When FrCsH2O2 in Cm, No. 8 is calculated with r2SCAN+D3(BJ)-ATM, the calculated band gap E_g is 4.10 eV.
We ran HSE06 on a (10-11)-oriented Ag3Cu2 surface in R-3m, No. 166 (12.0 Å film) and found that its calculated band gap E_g is 0.00 eV.
We ran HSE06 on a (010)-oriented Na2US3 surface in C2/m, No. 12 (5.9 Å film) and found that its calculated band gap E_g is 2.25 eV.
When Zr3TaN2 in Cmcm, No. 63 is calculated with r2SCAN+D3(BJ)-ATM, the calculated band gap E_g is 0.00 eV.
When Ca3PClBr2 in P4/mmm is calculated with WC, the calculated band gap E_g is 1.55 eV.
We ran HSE06+D3 on a sheet of Hf2SnSe6 in C2/m (1 layer) and found that its calculated band gap E_g is 1.14 eV.
When a (110)-oriented ordered MgIn0.75Ga0.25 surface in P4/mmm, No. 123 (11.3 Å film) is calculated with HSE06, the calculated band gap E_g is 0.00 eV.
When a (100)-oriented Sr5N2S2 surface in C2/m, No. 12 (11.3 Å film) is calculated with PBEsol, the calculated band gap E_g is 0.95 eV.